First-principles data

At the HSE level, cristobalite-type BAsO4 (I-4) shows a heat of formation of -1.76 eV atom⁻¹.
At the r²SCAN+rVV10 level, SrCeN2 (R-3m) (remark: no self-trapped carrier was found) shows a self-trapped hole (STH) binding energy of 0.00 eV.
At the HSE level, cubic copper tantalum telluride (P-43m) shows a theoretical energy band gap of 1.79 eV.
According to r²SCAN+rVV10, orthorhombic Cd<sub>2</sub>RbCl<sub>5</sub> (Cmcm) has a heat of formation of -1.66 eV atom⁻¹.
According to r²SCAN+rVV10, tetragonal GaCuSiSe<sub>4</sub> (I-4) has a volume of 22.8 Å³/atom.
According to HSE06+D3, monoclinic Ti<sub>12</sub>Pb<sub>7</sub>CaO<sub>32</sub> (Cm) has a theoretical band gap including spin-orbit coupling of 2.80 eV, a density ρ of 6.26 g/cm³ and an energy above the lowest-energy combination of other phases of 43 meV per atom.
According to r²SCAN+rVV10, Ta2Pd3Se8 (Pbam) has a heat of formation of -0.70 eV atom⁻¹.
According to r²SCAN, a dilute Mo solute in Ti6GaC (R-3) has a Mo solution energy E<sub>sol</sub> of 0.39 eV, a Mo solution enthalpy at saturation of 0.65 eV and a volume change per Mo solute atom of -2.1 Å^3.
At the r²SCAN level, monoclinic CaBa<sub>15</sub>O<sub>4</sub>F<sub>24</sub> (Cm) shows a magnetic moment per atom of 0.00 Bohr magnetons per atom.
At the r²SCAN+rVV10 level, the (100) surface of Mo3Ni3N (Fd-3m) shows a surface energy per unit area of 3.24 J m-2.
At the HSE level, La2GdO3 (P-3m1) (remark: the magnetic order is undecided) shows a magnetic moment per atom of 0.00 Bohr magnetons per atom.
According to r²SCAN, orthorhombic yttrium fluorosulfide (Cmcm) has a magnetic moment per atom of 0.00 Bohr magnetons per atom.